Task: estimate the PBEsol result for Al2HgSn (Cm).
Answer: avg. NN distance at the Al site (12 neighbors) 3.016 angstrom